Ba₆NiCu (space group P3̄1c) was studied in r²SCAN, where its energy of formation equals 0.04 eV per atom. YTa₃N₆ (space group P2₁/m) was studied in WC (remark: doubtful: it includes the strain energy of another functional's geometry), where its energy of formation equals -1.31 eV per atom. Within r²SCAN, CsKNiCl5 (space group Imm2) is found to have an energy of formation of -1.54 eV per atom. ordered Ga₀.₈Al₀.₂P₀.₂Sb₀.₈ (space group R3m) was studied in LDA (remark: doubtful: it includes the strain energy of another functional's geometry), where its energy of formation equals -0.17 eV per atom. Within HSE, V₈Mo₃ (space group C2/m) (remark: doubtful: it includes the strain energy of another functional's geometry) is found to have an energy of formation of -0.09 eV per atom. SrIrO₄ (space group C2/c) was studied in GGA-PBEsol, where its energy of formation equals -1.50 eV per atom. AuCu₃In (space group Imma) was studied in r2SCAN+SOC (remark: doubtful: it includes the strain energy of another functional's geometry), where its energy of formation equals -0.05 eV per atom. Hf4Ta3NbN4 (space group I4mm) was studied in GGA-PBEsol, where its energy of formation equals -1.21 eV per atom. Within r²SCAN, MgHg₂STeSe (space group Cm) is found to have an energy of formation of -0.60 eV per atom. RhCu₂Al₃ (space group P4/mmm) was studied in GGA-PBEsol, where its energy of formation equals -0.50 eV per atom. Within r2SCAN+D3(BJ), Sn₃S₂SeTe₃ (space group R3) is found to have an energy of formation of -0.26 eV per atom. Cr2AlB2 (space group Cmmm) was studied in GGA-PBEsol, where its energy of formation equals -0.51 eV per atom.